Calculated properties

MoY2O5 [Pnma, no. 62], at 600 K
functional: r²SCAN+U
median free path ℓ of the phonons that carry heat: 19 nm
thermal-conductivity-weighted median phonon group velocity: 3.8 km s⁻¹
median heat-carrier lifetime: 5.0 ps

Ru2Lu2O7 [Fd-3m, no. 227], Lu(4d5/2) photoemission peak
functional: HSE06
EB referred to the valence-band maximum (VBM): 189.31 eV

Si2BP [I-42d]
functional: HSE06
high-frequency dielectric constant ε∞: 9.81
optical refractive index: 3.13
birefringence Δn: 0.075
normal-incidence reflectance below the band gap: 0.266
electronic polarizability volume: 10.8 Å³ per formula unit

tin ditelluride [P-3m1, no. 164]
functional: r²SCAN+rVV10
N(EF) including spin-orbit coupling: 0.37 per eV per atom

AcBrClF [R3m, no. 160]
functional: r²SCAN+rVV10
rms vibrational amplitude of actinium along a single axis at T = 298 K: 0.122 Å
rms vibrational amplitude of bromine along a single axis at T = 298 K: 0.144 Å
rms vibrational amplitude of chlorine along a single axis at T = 298 K: 0.141 Å
rms vibrational amplitude of fluorine along a single axis at T = 298 K: 0.143 Å

Bi4Te3Se3 [Cm, no. 8]
functional: r²SCAN+rVV10 and r²SCAN
mean polar LO phonon energy: 17 meV

CaTeO3 [P21]
functional: r2SCAN
rms vibrational amplitude of calcium along a single axis at T = 0 K: 0.050 Å
rms vibrational amplitude of tellurium along a single axis at T = 0 K: 0.038 Å
rms vibrational amplitude of oxygen along a single axis at T = 0 K: 0.066 Å

norbergite-type Fe3BO6, at 600 K
functional: r²SCAN+U
lattice component of thermal conductivity (κl): 3.6 W/m-K
kL (no isotope scattering): 3.6 W/m-K
lattice thermal conductivity including grain-boundary scattering (100 nm grains): 3.0 W/m-K
thermal diffusivity α (lattice only): 0.94 mm²/s
volumetric specific heat at constant volume: 3.84 MJ/(m³ K)
anharmonic phonon line width in % of frequency (heat-capacity-weighted average): 3.8

Cd5TeS4 [I-4m2, no. 119], positive charge carriers (holes)
functional: r²SCAN + spin-orbit coupling
remark: The undoped crystal's own electrons and holes change the coefficient by 10 μV/K or more up to 10¹⁸ per cm³ at 900 K, and the second set's often at heavier doping and lower temperature too. Those values hang on the gap, and on giving electrons and holes the same relaxation time. r2SCAN usually makes a gap too narrow. HSE06 gives these bands a gap of 1.21 eV
maximum power factor per unit relaxation time (PF/τ) at 300 K: 27 ×10¹⁰ W/(m K² s)
maximum power factor per unit relaxation time (PF/τ) at 600 K: 43 ×10¹⁰ W/(m K² s)
maximum power factor per unit relaxation time (PF/τ) at 900 K: 53 ×10¹⁰ W/(m K² s)

SrCaZnAs2 [Cmc21], electrons
functional: HSE06 + spin-orbit coupling
900 K Seebeck coefficient when doped to 1e+18 carriers per cubic centimeter: -544 μV K⁻¹
900 K Seebeck coefficient when doped to 1e+19 carriers per cubic centimeter: -348 μV K⁻¹
900 K Seebeck coefficient when doped to 1e+20 carriers per cubic centimeter: -168 μV K⁻¹

SnMgBa2S5 [Cmc2_1, no. 36], at 300 K
functional: r²SCAN+rVV10
cubic anharmonicity of the forces at classical thermal amplitudes as a percentage of the harmonic term: 20
percentage share of four-phonon interactions in the scattering of heat-conducting phonons: 14
percentage contribution of tunneling to thermal conductivity: 18

demicheleite-(Br) (bismuth sulfobromide)
functional: r²SCAN and r²SCAN+rVV10
high-frequency dielectric constant ε∞: 7.50
ionic part of the relative permittivity: 27.9
optical refractive index: 2.74
birefringence Δn: 0.476
normal-incidence reflectance below the band gap: 0.216
electronic polarizability volume: 13.4 Å³ per formula unit